Fm$\bar{3}$m TiN(100) on a Pmn2$_{1}$ Cu$_{2}$CdSiS$_{4}$(010) substrate / r2SCAN+rVV10 (remark: this method failed a lab check: work of separation) / interface separation energy: 0.712 J/m²
Fm$\bar{3}$m Au(100) on a Fm$\bar{3}$m CaTe(100) substrate / r2SCAN+rVV10 (remark: this method failed a lab check: work of separation) / interface separation energy: 1.06 J/m²
Fm$\bar{3}$m Pt(111) on a P2$_{1}$/c La$_{2}$SiO$_{5}$(10$\bar{1}$) substrate / r2SCAN+rVV10 (remark: this method failed a lab check: work of separation) / interface separation energy: 1.23 J/m²
P$\bar{4}$m2 InGaP$_{2}$(100) [zincblende (110)]/Pm$\bar{3}$m BaSnO$_{3}$(100) stack, coincidence cell 2 / r2SCAN+rVV10 with HSE06 band edges / E$_{v}$(film) - E$_{v}$(substrate): 2.21 eV / E$_{c}$(film) - E$_{c}$(substrate): 1.41 eV
F$\bar{4}$3m ZnSe(100) on a P4$_{3}$2$_{1}$2 ZnP$_{2}$(001) substrate / r2SCAN+rVV10 / interface separation energy: 0.477 J/m² / shortest interatomic distance across the interface: 2.32 Å / interface dipole: 0.346 eV
P42/mnm CoGa3(111) on P63/mmc Sr(0001) / r2SCAN+rVV10 / interface separation energy: 1.80 J/m² / shortest interatomic distance across the interface: 3.07 Å / contact potential difference: 1.80 eV
Fd-3m ZnAl2O4(110) on Fd-3m ZnGa2O4(110) / r2SCAN+rVV10 / interface separation energy: 4.21 J/m² / shortest interatomic distance across the interface: 1.92 Å / interface dipole: 0.113 eV
P4$_{2}$/mnm GeO$_{2}$(110) on a Fm$\bar{3}$m ZrO$_{2}$(110) substrate / r2SCAN+rVV10 / interface separation energy: 1.61 J/m² / shortest interatomic distance across the interface: 1.79 Å / interface dipole: 2.96 eV
P$\bar{3}$m1 Nd$_{2}$O$_{3}$(0001)/P6$_{3}$/mmc WSe$_{2}$(0001) stack / r2SCAN+rVV10 with HSE06 band edges (remark: 4f levels left out) / E$_{v}$(film) - E$_{v}$(substrate): -1.66 eV / E$_{c}$(film) - E$_{c}$(substrate): 2.19 eV
Fm$\bar{3}$m Cu(111) on a P$\bar{6}$m2 GaSe(0001) substrate / r2SCAN+rVV10 (remark: this method failed a lab check: work of separation) / interface separation energy: 0.645 J/m²
Pbcn BiVO4(010) on F-43m ZnS(110) / r2SCAN+rVV10 / interface separation energy: 0.447 J/m² / shortest interatomic distance across the interface: 2.03 Å / interface dipole: -0.287 eV
Y2Ge2O7 in P43212 / DFT (r2SCAN) / formation energy per atom: -2.85 eV per atom